DFT results

tetragonal UPAs(100) surface [P4/nmm, No. 129], 5.7 Å slab by GGA-PBEsol -> E$_{vac}$ − E$_{F}$ 3.80 eV
InSe (indium monoselenide), film with its surfaces parallel to the (001) planes, roughly 9 Å in thickness, outermost In sites occupied by Pb by HSE -> E$_{vac}$ − E$_{F}$ 3.25 eV
Sc6NiGa5 [Cmmm], (010) surface, 20.8 Å film by r2SCAN+rVV10 (remark: doubtful: the result may have an error that comes from the set-up or the analysis) -> E$_{vac}$ − E$_{F}$ 3.94 eV
tetragonal PbTe$_{2}$(100) surface [I4/mcm, No. 140], 3.4 Å slab by HSE -> E$_{vac}$ − E$_{F}$ 4.88 eV
hexagonal AlHf$_{2}$B$_{6}$(10$\bar{1}$0) surface [P6/mmm, No. 191], 18.5 Å slab by r²SCAN -> E$_{vac}$ − E$_{F}$ 4.33 eV
FeCo5Pd [R3m], (11-20) surface, 5.1 Å film by GGA-PBEsol -> E$_{vac}$ − E$_{F}$ 4.47 eV
monoclinic Hf$_{2}$Sc$_{3}$N$_{4}$(001) surface [C2/m, No. 12], 20.2 Å slab by vdW-DF2 -> E$_{vac}$ − E$_{F}$ 4.03 eV
orthorhombic ZnFe$_{5}$(010) surface [Cmmm, No. 65], 11.8 Å slab by GGA-PBEsol -> E$_{vac}$ − E$_{F}$ 4.97 eV